Calculated properties

AgSbGa2S5, 2D form, -1% biaxial strain in its plane | r2SCAN meta-GGA | average distance from each atom to its closest neighbor: 2.385 angstrom | height difference Δz between the highest and lowest atoms: 12.80 angstrom | shortest Sb–X distance (X in the first shell): 2.699 angstrom | distance from antimony to the furthest atom in its first coordination sphere: 2.815 angstrom
CsFe2P2 (I4/mmm), on the lattice of CsFe2As2 | GGA-PBEsol | average distance from each atom to its closest neighbor: 2.480 angstrom | ⟨d⟩ from the P site to its 4 NNs: 2.176 angstrom